First-principles data

Formula & System & Functional & W-P internuclear distance [angstrom] \\
\hline
gaseous W(PH3)⁺ & sextet, cation of: (phosphine)tungsten & ωB97X-D3(BJ) & 2.435 \\